At the r2SCAN meta-GGA level, tetragonal Ni15Sb4As (P4/mmm, No. 123) shows a N(E_F) of 0.88 per eV per atom.

According to r2SCAN meta-GGA, rhombohedral Sc4Rh2PdAg (R-3m, No. 166) has a N(E_F) of 0.57 per eV per atom.